r2SCAN predicts that olivine-type cadmium orthogermanate (space group Pnma) has a 2p orbital population per O atom (occupied states) of 5.2 and a centre of gravity of the occupied O 2p states with respect to the top of the valence band of -2.33 eV.

r2SCAN predicts that the scandium palladium platinum silicide Sc₂PdPt₃Si₄ (space group P4̄m2) has a 3p orbital population per Si atom (occupied states) of 3.0 and a centre of gravity of the occupied Si 3p states with respect to the Fermi energy of -4.43 eV.

r2SCAN predicts that the Mg-In-Ga compound Mg₁₂In₅Ga₂ (space group C2/m) has a 4p orbital population per Ga atom (occupied states) of 3.4 and a centre of gravity of the occupied Ga 4p states with respect to the Fermi energy of -2.43 eV.

r2SCAN predicts that the zinc indium ruthenium oxide Zn₂InRuO₆ (space group C2/c) has a 4d orbital population per Ru atom (occupied states) of 5.5, a centre of gravity of the occupied Ru 4d states with respect to the top of the valence band of -4.13 eV, a 2p orbital population per O atom (occupied states) of 5.0 and a centre of gravity of the occupied O 2p states with respect to the top of the valence band of -3.33 eV.